DFT results

Compound & Symmetry & System & Method & Remark & Work function [eV] & expt. \\
\hline
Co$_3$Fe$_2$ & - & (0001) thin film, roughly 8 Å in thickness, a {111} face of the cubic parent, outermost cobalt substituted with nickel & N12 & - & 4.1 & - \\
orthorhombic Ni$_5$Si (010) surface & Cmmm, #65 & 20.4 Å thick & r²SCAN & doubtful & 4.9 & - \\
tetragonal Sc$_5$SiTe$_4$ (100) surface & I4/m, #87 & 9.1 Å thick & HSE & - & 3.2 & - \\
rhombohedral Ni$_4$Co$_3$Fe (11$\bar{2}$0) surface & R3m, #160 & 6.1 Å thick & GGA-PBEsol & - & 4.5 & - \\
D019 Ir$_3$W (10$\bar{1}$1) surface & P6$_3$/mmc, #194 & 9.7 Å thick & LDA & - & 4.9 & - \\
SrLaSi3 & Cmcm & (100) surface, 9.0 Å film & GGA-PBEsol & - & 3.5 & - \\
orthorhombic Al$_3$Ir (010) surface & Pnma, #62 & 11.5 Å thick & r²SCAN & doubtful & 3.6 & - \\
Pt$_2$Fe & - & (10$\bar{1}$0) thin film, approximately 13 Å thick, with Cr on the outermost Fe sites & HISS & doubtful & 5.0 & - \\
trigonal WTaN (10$\bar{1}$0) surface & P31m, #157 & 9.0 Å thick & optB88-vdW & - & 4.5 & - \\
hexagonal NbTiGe (10$\bar{1}$0) surface & P$\bar{6}$2m, #189 & 5.9 Å thick & HSE & - & 4.0 & - \\
Rh5Zn4Si & P4/mmm & (110) surface, 6.2 Å film & rev-vdW-DF2 & - & 5.1 & - \\
trigonal PtPdGe (11$\bar{2}$0) surface & P3m1, #156 & 6.1 Å thick & HSE & - & 4.8 & - \\
tetragonal Nb$_7$Ti (100) surface & I4/mmm, #139 & 4.6 Å thick & AM05 & - & 4.0 & - \\
trigonal RhLiSe$_2$ (10$\bar{1}$0) surface & P$\bar{3}$m1, #164 & 9.8 Å thick & AM05 & - & 5.0 & - \\
orthorhombic Sn$_2$AuPd$_8$ (001) surface & Immm, #71 & 17.9 Å thick & GGA-PBEsol & - & 4.9 & - \\
hexagonal Mg$_3$Ba (10$\bar{1}$1) surface & P6$_3$/mmc, #194 & 8.2 Å thick & GGA-PBEsol & - & 3.0 & - \\
tetragonal ZnRhHf$_2$ (110) surface & P4/mmm, #123 & 7.0 Å thick & r²SCAN & - & 4.2 & - \\
YPtZnAl2 & I4mm & (100) surface, 12.2 Å film & TM & - & 4.3 & - \\
rhombohedral ZnTaTiC (11$\bar{2}$0) surface & R3m, #160 & 9.2 Å thick & GAM & - & 3.2 & - \\
hexagonal In$_3$Pd$_2$Hf$_3$ (10$\bar{1}$0) surface & P$\bar{6}$2m, #189 & 19.3 Å thick & GGA-PBEsol & - & 4.2 & - \\
YFe2BSi & I4mm & (100) surface, 5.6 Å film & HISS & - & 3.8 & - \\
Sc$_5$GeS$_4$ & - & (110) thin film, roughly 12 Å in thickness, a {210} face of the cubic parent, outermost scandium substituted with indium & GGA-PBEsol & - & 4.4 & - \\
tetragonal GaAuMg$_6$ (100) surface & I4/mmm, #139 & 7.4 Å thick & r²SCAN+D3(BJ) & - & 3.9 & - \\
tetragonal PdMg$_2$ (101) surface & I4/mcm, #140 & 4.2 Å thick & r²SCAN+SOC & doubtful & 3.6 & - \\
Zr2Ti2C3 & C2/m & (001) surface, 10.5 Å film & WC & - & 2.7 & - \\
CuSe2 & - & (10-10) film, about 10 Å thick & N12 & - & 4.8 & - \\
Ni2Cu3Al3 & P-62m & (10-10) surface, 16.8 Å film & HSE & - & 4.6 & - \\
hexagonal Sn$_2$Sc$_6$Si (10$\bar{1}$0) surface & P$\bar{6}$2m, #189 & 19.9 Å thick & HSE & - & 3.6 & - \\
cubic BiPdAs (001) surface & P2$_1$3, #198 & 6.3 Å thick & GGA-PBEsol & - & 4.3 & - \\
Zr$_8$Sc & - & (001) thin film, approximately 9 Å thick & HSE & doubtful: this k-mesh is coarse for a metal & 3.7 & - \\
Ir (iridium) & - & (311) surface plane, 6.9 Å thick & v2-sregTM & - & 5.3 & Ir (Fm-3m): work function 5.67 eV (one particular crystal face) \\
tetragonal SnTi$_2$ (001) surface & I4/mmm, #139 & 9.0 Å thick & BEEF-vdW & - & 3.6 & - \\